Calculated properties

Ge(100)-(2×1) with one OH and one H on each dimer (OH all on the same side of the row) and adsorbed BCl3, coverage 0.78 per nm², reacted: split into BOHCl2 (with OH from the surface, unbound) and Cl (on Ge), 1 B-Cl bond opened by ωB97M-V//r2SCAN+rVV10 (remark: not checked against measurements; other products may be lower) → reactive adsorption energy from the gas (negative if exothermic) -1.88 eV
bare m-HfO2(-111) with adsorbed Cl2, coverage 0.76 per nm², reacted: split into Cl (on O) and Cl (on Hf), 1 Cl-Cl bond opened by ωB97M-V//r2SCAN+rVV10 (remark: not checked against measurements; other products may be lower) → reactive adsorption energy from the gas (negative if exothermic) -1.60 eV
Ta(NMe2)5 adsorbed on TiN(111), with a full layer of O in the places of the next N, and H on one O in three, coverage 0.62 per nm², reacted: TaC10H31N5 (with H from the surface, unbound) by rev-vdW-DF2 (remark: not checked against measurements; an idealized termination; other products may be lower) → reactive adsorption energy from the gas (negative if exothermic) -1.16 eV
SiMe2Cl2 adsorbed on amorphous Al2O3 with 7.2 OH per nm², coverage 0.90 per nm², reacted: split into SiC2H6Cl (on O) and Cl (unbound), 1 Si-Cl bond opened by rev-vdW-DF2//r2SCAN+rVV10 (remark: not checked against measurements; one small patch, and a learned potential made the glass; the surface is metastable, as it has a lower form; other products may be lower) → reactive adsorption energy from the gas (negative if exothermic) -1.31 eV
F2 adsorbed on an α-cristobalite SiO2(101) slab carrying 4.9 Si-CH3 per nm², coverage 0.61 per nm², reacted: split into CH3F (with CH3 from the surface, unbound) and F (on Si), 1 F-F bond opened by HSE06-D3//r2SCAN+rVV10 (remark: not checked against measurements; other products may be lower) → reactive adsorption energy from the gas (negative if exothermic) -6.35 eV
XeF2 on 2×1-reconstructed Si0.5Ge0.5(100) with both atoms of each dimer capped by one H, coverage 0.82 per nm², reacted: split into Xe (unbound), F (on Si) and F (on Ge), 2 Xe-F bonds opened by RPBE-D3//r2SCAN+rVV10 (remark: not checked against measurements; one random arrangement of the alloy; other products may be lower) → reactive adsorption energy from the gas (negative if exothermic) -5.43 eV
SiCl4 on clean Ti(0001), coverage 0.84 per nm², reacted: split into Si (on Ti) and 4 × Cl (on Ti), 4 Si-Cl bonds opened by vdW-DF2 (remark: the same calculation in r2SCAN+rVV10 missed its lab check; other products may be lower) → reactive adsorption energy from the gas (negative if exothermic) -8.41 eV
ZnMe2 adsorbed on hydroxylated bixbyite In2O3(111), with 3.4 bridging OH per nm², coverage 0.56 per nm², reacted: split into ZnCH3 (on O) and CH3 (on O), 1 Zn-C bond opened by RPBE-D3//r2SCAN+rVV10 (remark: not checked against measurements; electrons probably enter the slab's conduction band, so it's sensitive to the cell and method; other products may be lower) → reactive adsorption energy from the gas (negative if exothermic) -1.17 eV
HfCp2Cl2 adsorbed on bare W(110), coverage 0.88 per nm², reacted: split into HfC10H9Cl (on W), H (on W) and Cl (on W), 1 Hf-Cl and 1 C-H bonds opened by r2SCAN+rVV10 (remark: this method missed its lab check; other products may be lower) → reactive adsorption energy from the gas (negative if exothermic) -3.89 eV
MeNH2 adsorbed on hydroxylated anatase TiO2(001), with 4.7 terminal OH per nm², coverage 0.78 per nm², reacted: CH6N (with H from the surface, unbound) by RPBE-D3//r2SCAN+rVV10 (remark: not checked against measurements; the real surface's reconstruction is left out; other products may be lower) → reactive adsorption energy from the gas (negative if exothermic) -1.12 eV
tricarbonyl(1,3-cyclohexadiene)ruthenium adsorbed on bare Cu(111), coverage 1.14 per nm², reacted: split into RuC8H8O2 (on Cu) and CO (on Cu), 1 Ru-C bond opened by vdW-DF2 (remark: the same calculation in r2SCAN+rVV10 missed its lab check; other products may be lower) → reactive adsorption energy from the gas (negative if exothermic) -0.27 eV
F2 on Si(110) terminated by one H atom per surface Si atom, coverage 0.80 per nm², reacted: split into 2 × F (on Si), 1 F-F bond opened by rev-vdW-DF2//r2SCAN+rVV10 (remark: not checked against measurements) → reactive adsorption energy from the gas (negative if exothermic) -7.33 eV